Compound & Space group & System & Theory & Remark & Result & lab value \\
\hline
Co3Pt2Cu3Al8 & Pmm2 & +1.2% biaxial strain in the (001) plane & DFT-PBEsol & - & longest distance from Pt to its first shell of neighbours 3.068 Å; strain normal to the (001) plane -1.768 % & - \\
Ba2MnMoSe6 & I4/m & - & DFT-PBEsol & not the ground state; doubtful: a reported test of magnetic order or of stability may not show what is said of it & largest spin moment on one atom 3.398 μB & - \\
CdHgZn2S4 & P3m1 & - & DFT-PBE & - & electron effective mass 0.11 m_e & - \\
Au2Ga2Se3Te & P3m1 & - & PBE+D3(BJ) & - & density 7.614 g/cm³; mean distance to the nearest neighbour 2.514 Å; lattice constant a 3.809 Å; lattice constant c 15.59 Å; mean distance from the Au site to its 4 nearest neighbours 2.579 Å & - \\
Ag4TeO5 & P-1 & on the lattice of Na4TeO5 & PBE0 & doubtful: the result may have an error that comes from the set-up or the analysis & calculated band gap 0.00 eV & - \\
NbSbI & P3m1 & - & PBE+D3(BJ) & - & density 7.468 g/cm³; mean distance to the nearest neighbour 2.811 Å; lattice constant a 3.624 Å; lattice constant c 6.679 Å; mean distance from the Sb site to its 3 nearest neighbours 2.807 Å & - \\
BaSrHfZrO6 & Pmmm & +0.5% uniaxial strain along [001] & DFT-PBEsol & - & lattice constant a 4.139 Å; lattice constant b 5.848 Å; lattice constant c 5.891 Å; density 6.878 g/cm³; mean distance to the nearest neighbour 2.239 Å; shortest distance from O to its first shell of neighbours 2.069 Å & - \\
HfZrS3Se & P3m1 & +1.2% biaxial strain in the (0001) plane & PBE+D3(BJ) & - & strain normal to the (0001) plane -0.501 % & - \\
Mo2S2SeTe & P3m1 & -0.5% biaxial strain in the (0001) plane & rVV10 & - & lowest optical phonon at the zone centre (negative if imaginary) 24.98 cm⁻¹ & - \\
AgCuGa2O4 & P-6m2 & - & DFT (r2SCAN) & doubtful: it includes the strain energy of another functional's geometry & formation energy -1.49 eV/atom & - \\
Ru2Ni5Ge2Si2 & P3m1 & - & DFT-PBEsol & - & formation energy -0.32 eV/atom & - \\
ε-iron monosilicide & - & - & DFT-PBEsol & - & formation energy -0.64 eV/atom & formation enthalpy -19.2 kcal/mol (298 K, listed as formation energy) \\
SiGe & Pmma & - & DFT (LDA) & - & lowest optical phonon at the zone centre (negative if imaginary) 94.44 cm⁻¹ & - \\
BiSbS3 & - & sheet, +3% biaxial strain in its plane & PBEsol+D3(BJ) & - & electron effective mass 0.14 m_e & - \\
CoNiIn2 & P4/mmm & -1.6% biaxial strain in the (001) plane & DFT-PBEsol & - & magnetic moment 0.14 μB/atom & - \\
ZnCd3Se4 & I-42m & -2.4% uniaxial strain along [110] & hybrid DFT (HSE06) & - & calculated smallest direct gap 1.489 eV & - \\